Fr2RbScF6 [Fm-3m] / DFT (r2SCAN) / ΔH_f -3.54 eV per atom
GdSc2Se4 [P2/m] / r2SCAN+rVV10 / ΔH_f -2.03 eV per atom